Computed values

1. monoclinic HfO2, Cu interstitial adjacent to Lu substituting for Hf, charge +1, spin 1/2, about C1 symmetry, nucleus: Hf with 7 O at 2.05 to 2.24 Å and 1 Cu at 2.55 Å, 2.55 Å from the atom with the most spin: HSE (remark: hardly checked against measurements for such a metal; the isotropic part lacks core polarization) isotropic component of the ¹⁷⁷Hf hyperfine tensor -5.70 MHz, axial part (A∥ − A_iso)/2 of the ¹⁷⁷Hf hyperfine tensor -0.31 MHz